Calculated properties

We ran MACE-MPA-0 (machine-learned potential) on Au2CoIrSc4 (space group R-3m) and found that its elastic constant C44 is 32.25 GPa, its Poisson's ratio (Hill average) is 0.357, its longitudinal speed of sound in a polycrystal is 4.064 km/s, its transverse speed of sound in a polycrystal is 1.914 km/s and its elastic Debye temperature is 245.7 K. When Cd4MgHgSe4Te2 (space group Pmm2) (at 1.5 GPa) is calculated with HSE06 hybrid DFT, the longest distance from Cd to its first shell of neighbours is 2.785 Å and the change in volume is -3.004 %. We ran HSE06 hybrid DFT on HgSeSnTe (space group R3m) (remark: doubtful: it includes the strain energy of another functional's geometry) and found that its energy relative to the Amm2 structure is -68.59 meV/atom. When AlCo2InO8 (space group P-1) (AFM stacking of FM (010) layers) is calculated with DFT (PBEsol), the density of states within about 0.4 eV of the Fermi level is 0.688 states/eV per atom, the spin polarisation near the Fermi level is 3.58 %, the largest spin moment on one atom is 0.962 μB and the energy relative to the ferromagnetic start is 89.06 meV per Co atom. We ran r2SCAN+SOC on Ir2NpSi2 (space group P4/nmm) (uniaxial strain ε = +2.25% along [001]) (remark: not the ground state) and found that its density of states within about 0.2 eV of the Fermi level is 0.619 states/eV per atom, its largest spin moment on one atom is 3.317 μB and its largest orbital moment on one atom, in size is 2.280 μB. We ran HSE06+D3 on C6H14Fe2N4O4Te2 (space group P-1) and found that its volume is 12.0 Å³ per atom. We ran r2SCAN meta-GGA on Co5Mo2Ni4W (space group Pmm2) (under 2 GPa) and found that its volume is 11.3 Å³ per atom. We ran r2SCAN meta-GGA on YZrNO2 (space group I212121) (at 4 GPa) and found that its mean electron mass is 0.58 electron masses.